* an adatom of Co on free-standing monolayer 1T-SnS2: r²SCAN+rVV10 (remark: the adatom has sunk in, nearly as a split interstitial; such values missed their lab check) transition level above valence band (+1/0) 1.31 eV, transition level below conduction band (+1/0) 0.64 eV, transition level relative to the vacuum level (+1/0) -5.80 eV
* aminated monoclinic HfO2(001), with 3.8 bridging NH2 and 3.8 bridging OH per nm², band of the bend of OH bonded to two Hf (the higher in wavenumber of 2 such; 3 modes per cell) at the reacting site before the step N-H* + HfCl4 → N-HfCl3* + HCl, 1.1 nm² cell: DFT-PBEsol (remark: not checked against measurements) infrared intensity (per cell, field normal to the surface) 1.2 km/mol
* amorphous indium gallium zinc oxide with an atomic ratio of In:Ga:Zn = 2:3:1, O atom (bonded to 1 In, 1 Ga and 1 Zn at 1.84 to 2.07 Å), no defects, quench #4: HSE06 on r²SCAN geometries (remark: such values missed their lab check; a learned potential made the glass) quadrupole coupling C_Q of ¹⁷O 5.48 MHz
* CaF2 (#225), La-on-Ca substitution, overall spin moment 1 μB when the defect charge is 0, 0 μB when it is -1, metastable arrangement when it is -1: hybrid DFT (HSE06) (remark: such energies were too low in their lab check) vertical photoionization energy (electron release from charge -1) 1.38 eV, vertical emission energy if radiative (hole capture at charge -1) 8.06 eV
* loss of one H atom from adsorbed HCOOH to the Ir(111) surface, leaving HCOO* and H*, at a CO precoverage of 7.8 per nm², 1.03 nm² surface supercell: RPBE//rev-vdW-DF2 (remark: the layer rearranges into a higher form than its reference, and a lower one may exist; any barrier to entering the layer is left out) energy of the transition state relative to the gas-phase reactant 1.19 eV
* single Co adatom at a close-packed step of Nb(110): transition-state theory on RPBE with PBEsol's prefactor (remark: the same calculation in r2SCAN+rVV10 missed its lab check on barriers; functionals disagree on its spin; the slab's magnetism may be an artefact) rate per path of hopping on the terrace (25 °C) 1.9e+06 s⁻¹, rate per path of hopping on the terrace (100 °C) 3.1e+07 s⁻¹, rate per path of hopping on the terrace (250 °C) 7.5e+08 s⁻¹, rate per path of hopping on the terrace (400 °C) 4.4e+09 s⁻¹
* cyclic surface species cyclo[CCHCHCHCH] on the mixed aluminum/ruthenium-terminated RuAl(110) face: rev-vdW-DF2 net Bader charge on the adsorbate -0.60 e, work function change on adsorption (one adsorbate per 1.01 nm²) -0.66 eV, highest harmonic wavenumber of the adsorbate 3132 cm-1
* the reaction MoF6* + SiI3* → MoF5* + SiFI3* on Si-terminated hexagonal MoSi2(10-11): r²SCAN+rVV10//rev-vdW-DF2 (remark: the same calculation in rev-vdW-DF2 missed its lab check; the surface itself rearranges; an adsorbate has partly split; a much lower path may exist; only an estimate, as no saddle converged; further bonds break past the saddle) activation barrier from the separately adsorbed reactants 2.30 eV
* aqueous cleavage of the Si-H bond of Si(OH)-H on an edge of a ten-atom cage cut from silicon and capped with H, as on a (100) face (a cluster model of silicon) by F⁻ with NH4⁺, 3 additional explicit water molecules, 1 M preassociated etchant, associative pathway: ωB97M-V/SMD//B3LYP-D4 (remark: this method missed its lab check; the vibrations don't confirm a saddle) Gibbs energy of the first transition state relative to the separated reactants (Si-F forms, 25 °C) 38.5 kJ/mol
* heavily beryllium-doped 3C-SiC (F-43m) with 1.56% silicon-site substitution (7.6×10²⁰ cm⁻³), periodic dopant array, charge state q = 0, cell fixed to the undoped r2SCAN lattice, local symmetry 3m, no SOC: TASK on r²SCAN geometries (remark: not checked against measurements; another form is close in energy, and other methods may prefer it; its carriers are neither clearly free nor bound) magnetic moment per dopant 1.21 μB, magnetic moment on Be 0.04 μB, magnetic moment on Be's neighbors 0.46 μB
* one Ir adatom at the A step of Pd(111), the step with a square microfacet: transition-state theory on r²SCAN+rVV10 with PBEsol's prefactor (remark: this method missed its lab check on barriers; the adatom is metastable, as it's lower once it enters or rearranges the surface; functionals disagree on its spin; the slab's magnetism may be an artefact) rate per path of hopping along the step's foot (25 °C) 2.6 s⁻¹, rate per path of hopping along the step's foot (100 °C) 710 s⁻¹, rate per path of hopping along the step's foot (250 °C) 420000 s⁻¹, rate per path of hopping along the step's foot (400 °C) 1.4e+07 s⁻¹
* cubic BAs (F-43m), interstitial Cl, charge +1, no free-carrier scattering, 1e20 defects/cm³: HSE06 (partly with r²SCAN force constants) + T-matrix and Boltzmann transport (remark: the same calculation in r2SCAN missed its lab check on dopants that give free carriers; from a small supercell, whose images affect the defect strongly; rough, as an atom is too loosely held to be harmonic) reduction of the lattice thermal conductivity at 300 K 90 %, added thermal resistivity at 300 K 5.7 m K/kW
* N2_i molecule in a-In-Ga-Zn-O at an In:Ga:Zn atomic ratio of 1:2:1, averaged over sites neighbouring voids: hybrid DFT (HSE06) (remark: a learned potential made the glass; not checked against measurements; a lower hop is often missed; one hop doesn't show how mobile it is) lowest single-hop barrier (charge 0, N2 moves to another place) 2.14 eV
* cubic Sc2O3, Mg-on-Sc substitution next to an O vacancy, lowest-energy configuration for each charge state: hybrid DFT (HSE06) (remark: not checked against measurements) transition level above valence band (0/-1) 4.66 eV, pressure coefficient of the transition level's height above the valence band (0/-1) 5 meV/GPa, pressure coefficient of the transition level's depth below the conduction band (0/-1) 3 meV/GPa
* S-adsorbed Al(100) (θ = 3.1 S/nm², initially adsorbate-free surface), surface unit cell of 1.27 nm²: RPBE//r²SCAN+rVV10 (remark: a rebuilt layer, which a real surface needn't reach; r2SCAN+rVV10 missed its lab check on level shifts) work function 4.43 eV, change in work function from the unmodified surface 0.19 eV
* intermediate in the aqueous cleavage of the Si-C bond of Si(OSiH3)2(OH)-CH3 (a cluster model of a low-k organosilicate) by OH⁻ with N(CH3)4⁺, 3 further explicit waters, etchant at 1 mol/L, its parts already together, associative path; at this point: adduct: B3LYP-D4/C-PCM Si-C distance (bond to the leaving group) 1.878 Å
* reaction Cu(dmap)2(g) + 2 Al(C2H5)3(g) → Cu(s) + 2 Al(C2H5)2(dmap)(g) + 2 C2H4(g) + H2(g), dmap: 1-dimethylamino-2-propoxide: rev-vdW-DF2 (remark: this method missed its lab check, putting depositions too far uphill) electronic reaction energy -3.04 eV, reaction free energy with each gas at 1 bar (200 °C) -4.22 eV, reaction free energy with each gas at 1 bar (300 °C) -4.42 eV, reaction free energy with each gas at 1 bar (400 °C) -4.62 eV
* HfO2 (polar orthorhombic Pca2₁) doped with Tm on 6.25% of the cation sublattice and charge-balanced by vacancies on 1.56% of O sites, mechanically free, single SQS configuration Hf30Tm2O63, uniform polarization flip, spacer layers turn polar and polar layers turn into spacers: DFT-PBEsol (remark: the same calculation in r2SCAN+rVV10 missed its lab check; another path to the same state is lower; real films switch at far lower fields) intrinsic coercive field from the path's steepest slope (forward) 16.8 MV/cm, intrinsic coercive field from the path's steepest slope (backward) 14.5 MV/cm
* a bilayer of H-WSTe (S-W-Te from the bottom) sliding from AbA BcB to AbA CaC stacking, sites lettered from the bottom, anions in capitals: r²SCAN+rVV10 (remark: not checked against measurements; rough, as the gap is nearly or fully closed) peak interlayer shear stress (out of AbA BcB stacking) 545 MPa
* transition state of the gas-phase protolysis NiCp(NO) + CH3OH → Ni(CH3O)(NO) + CpH, on the singlet potential energy surface: ωB97X-D3(BJ) (remark: spin-contaminated) H-C distance (forming bond) 1.28 Å, H-C Mayer bond order (forming bond) 0.60
* F at a Σ = 7 (0001) twist boundary in hcp Ru, on the Ru site under the strongest compression, 1 solute/1.33 nm²: DFT (r2SCAN) (remark: this method missed its lab check) segregation energy from a substitutional site in bulk Ru (negative if bound) -0.31 eV
* a-In-Ga-O (cation ratio In:Ga = 1:2), Ga atom (bonded to 5 O; 2.62 Å from the defect) at interstitial H (charge +1; as a hydroxyl; nearest metals Ga at 2.4 Å, Ga at 2.5 Å, In at 2.5 Å, Ga at 2.6 Å and In at 2.8 Å): DFT (r2SCAN) (remark: not checked against measurements; a learned potential made the glass; without the cell's charged background, about 0.2 eV higher per unit of positive charge; with the core hole its sign may differ) initial-state Ga 1s binding-energy shift (relative to its element's mean in the defect-free film) -0.03 eV, initial-state Ga 1s binding-energy shift (relative to the same atom without the defect) 0.19 eV
* a-In-Zn-O (cation ratio In:Zn = 1:1), In atom (bonded to 5 O and 1 H; to 5 O without the defect; 2.08 Å from the defect) at an O vacancy with one H 3.4 Å away (charge -1; as H on metal; the missing O was bonded to 3 In and 1 Zn; the metals nearest to the vacant site are Zn at 1.6 Å, In at 1.9 Å, In at 1.9 Å, In at 2.8 Å and In at 3.4 Å): HSE06 on r²SCAN geometries (remark: such values missed their lab check, which had only other elements; a learned potential made the glass; it may ionize in a larger cell; metals trap two of the electrons, and in HSE06 such forms are almost never as stable as charge +1) quadrupole coupling C_Q of ¹¹⁵In -158 MHz
* polar orthorhombic (Pca21) HfO2 with Ce on 12.5% of the cation sites, (001) film at -2% biaxial strain, one quasi-random Hf28Ce4O64 cell: r²SCAN+rVV10 effective coordination number of Ce 6.8, mean bond length of Ce 2.252 Å, effective coordination number of Hf 6.8, mean bond length of Hf 2.120 Å, effective coordination number of O 3.4, mean bond length of O 2.130 Å
* MgO, Ti-on-Mg substitution next to a H interstitial defect, lowest-energy configuration for each charge state: hybrid DFT (HSE06) (remark: not checked against measurements) relaxation volume (charge -1, Fermi level at the valence band top) 12.9 Å³, relaxation volume (charge -1, Fermi level at the conduction band bottom) 2.5 Å³
* the reactant complex of the gas-phase ligand exchange TaH3Cp2 + Al(CH3)3 → TaH2(CH3)Cp2 + AlH(CH3)2, singlet: PBE0-D3(BJ)//ωB97X-D3(BJ) (remark: not checked against measurements) enthalpy at 298 K relative to the separated reactants -74.1 kJ/mol
* monolayer SnGeSSe in the SnS structure (Ge, Se above, Sn, S below), polar distortion turned 90° onto the zigzag axis, polar-phase cell: DFT-PBEsol (remark: not checked against measurements) energy relative to the polar form 15.97 meV per 4-atom cell
* amorphous InGaZnO4 (cooled at 3 K/ps), O atom (neighbours In at 2.08 Å (which has 5 O), In at 2.10 Å (4 O), In at 2.17 Å (6 O); 2.85 Å from the defect) at an O vacancy (charge 0; the missing O was bonded to 1 In, 1 Ga and 2 Zn; nearest metals Ga at 1.7 Å, Zn at 1.7 Å, In at 2.6 Å, Zn at 2.8 Å and Ga at 3.7 Å): r²SCAN with a full core hole (remark: such values missed their lab check; a learned potential made the glass) shift of the onset of the O K-edge absorption (relative to the same atom without the defect) -1.20 eV, shift of the centroid of the O K-edge absorption (relative to the same atom without the defect) 0.05 eV
* reaction MoH2Cp2* → MoH2(Cp)* + (Cp)* on Mo(110) precovered with 4.6 NH per nm², 1.75 nm² surface supercell: optB88-vdW//rev-vdW-DF2 (remark: the same calculation in rev-vdW-DF2 missed its lab check on clean surfaces' barriers; an adsorbate's ring lies on the surface, and has nearly left its metal) activation barrier from the adsorbed reactant 0.35 eV
* AbC–BccB-stacked parallel van der Waals heterobilayer of GaSe-type InS on SnSe2, atomic planes listed from the bottom, A/B/C for anions, layers strained to share one in-plane unit cell: HSE06 on r²SCAN+rVV10 geometries (remark: not checked against measurements) calculated band gap 1.48 eV
* free-standing α-PbO2-type (Pbcn) GeO2(001) slab with 10 cation layers, clean slab, indexed to a 4.3 × 5.3 × 4.8 Å bulk cell: r²SCAN+rVV10 (remark: not checked against measurements) mean bond length of O bound to 3 cations (at the surface) 1.91 Å, mean Bader charge of O bound to 3 cations (at the surface) -1.27 e
* bare InAs(110), etch step HCl(g) → Cl (on 1 In) + H (on 1 As) (HCl splitting its H-Cl bond, starting over In and As), 1.57 nm² cell: r²SCAN+rVV10 (remark: its k-points omit Γ, so the gap may be too wide) highest occupied level of the slab (before the step, relative to vacuum) -5.40 eV, lowest unoccupied level of the slab (before the step, relative to vacuum) -3.72 eV